With r²SCAN+rVV10, we obtain for Mg2CdZn2Se5 in Imm2 a shear modulus of 20.3 GPa, a Young's modulus of 54.5 GPa, a Poisson ratio of 0.34, a density of 4.57 g/cm³, a hydrostatic bulk modulus of 57.4 GPa and a universal anisotropy index of 1.0.
With r²SCAN+U, we obtain for Ca3BiMn4O12 in Pm a shear modulus of 86.7 GPa, a Young's modulus of 224 GPa, a Poisson ratio of 0.29, a density of 5.71 g/cm³, a hydrostatic bulk modulus of 179 GPa and a universal anisotropy index of 0.22.